Calculated properties

Q: What does PBEsol give for the (10-11) rhombohedral Sn4Ti6Y surface (R-3m) (14.5 Å film)?
A: The specific surface energy is 1.75 J/m^2.

Task: estimate the HISS result for the (001) orthorhombic NiLa2S surface (Cmcm) (4.1 Å film) (remark: doubtful: it includes the strain energy of another functional's geometry).
Answer: specific surface energy 1.00 J/m^2

Q: What does r2SCAN+D3(BJ)-ATM give for the (110) tetragonal CuTiZr2 surface (P4/mmm) (4.3 Å film)?
A: The specific surface energy is 1.78 J/m^2.

Q: What does SevenNet-0 (machine-learned potential) give for the (110) cubic RuEu2H6 surface (Fm-3m) (10.4 Å film)?
A: The specific surface energy is 0.38 J/m^2.

Task: estimate the PBEsol result for the (10-10) trigonal Cu2Pt surface (P-3m1) (4.6 Å film).
Answer: specific surface energy 1.99 J/m^2

Q: What does PET-MAD-S 1.6 (machine-learned potential) give for the (11-20) rhombohedral CaSrNF surface (R3m) (5.4 Å film)?
A: The specific surface energy is 1.21 J/m^2.

Q: What does LDA give for the (11-20) rhombohedral SnSi3CGe3 surface (R3m) (5.7 Å film)?
A: The specific surface energy is 1.34 J/m^2.

Q: What does AM05 give for the (100) orthorhombic NiLa3 surface (Pnma) (10.5 Å film) (remark: doubtful: it includes the strain energy of another functional's geometry)?
A: The specific surface energy is 1.13 J/m^2.